compound; case; theory; remark; result
AlN(101̄0) surface with one NH₂ bonded to each topmost Al atom and one H to each topmost N atom; "reaction N-AlMe2* + NH2 → N-AlMe(CH2)* + NH3 (hydrogen abstraction by a radical; following N-H* + AlMe3 → N-AlMe2* + CH4; the grafted Al is bonded to one N and one NH2 of the surface), A_cell = 0.93 nm²"; r2SCAN+rVV10; -; "TS bond length of the new N-H bond 1.40 Å; TS bond length of the scissile C-H bond 1.24 Å; lower limit on ν_i of the TS imaginary mode 909 1/cm"
pristine Cu(111); reaction FC6H4NH2 → C6H5FN* + H* (by N-H scission), in-plane cell area 0.88 nm²; r2SCAN+rVV10; -; "d_TS(N–H) of the bond cleaved in the reaction 1.64 Å; lower bound on the saddle-point imaginary frequency 1048 1/cm; ZPE(TS) − ZPE(separated reactants) -0.26 eV"
amorphous Si3N4 with 4.3 F and 4.3 NH per nm²; "etch step (*N)SiF3 + H(g) → *NH + SiF3(g) (H• breaking the last Si-N back bond, from the N side; once the site has reacted with 2 HF), at a site with one Si that starts bonded to F at 1.57, F at 1.58, F at 1.58 and N at 1.67 Å, whose 1.67 Å bond breaks, 1.16 nm² cell"; r2SCAN+rVV10; "one patch of a glass that a learned potential made; one site of one small amorphous model; the surface is metastable, as it has a lower form"; "N-H distance at the transition state (a bond that the reaction forms) 1.29 Å; scissile Si–N bond length in the transition structure 1.94 Å; lower limit on the imaginary-mode frequency ν_i at the saddle point 1262 1/cm"
α-cristobalite SiO2(101) with 4.9 single silanols per nm²; "reaction O-SiH3* + NH2 → O-SiH2* + NH3 (hydrogen abstraction by a radical; following O-H* + SiH3(NiPr2) → O-SiH3* + HNiPr2; the grafted Si is bonded to one O of the surface), 1.63 nm² cell"; r2SCAN+rVV10; -; "TS bond length of the new N-H bond 1.58 Å; TS bond length of the scissile Si-H bond 1.57 Å; lower limit on ν_i of the TS imaginary mode 407 1/cm"
H-precovered In₀.₂₅Ga₀.₇₅N(0001), reaction site excepted; reaction NH2* + H* → NH3(g) (recombinative desorption) at two neighbouring top atoms (Ga-NH2 and Ga-H), H coverage of 3/4 monolayer, surface supercell of 1.11 nm²; r2SCAN+rVV10; one random arrangement of the alloy; "d(N–H) at the TS (bond formed) 1.43 Å; TS bond length of the Ga–H bond that is cleaved 1.81 Å; TS bond length of the Ga–N bond that is cleaved 1.94 Å; minimum possible magnitude of the imaginary frequency at the saddle point 1220 1/cm"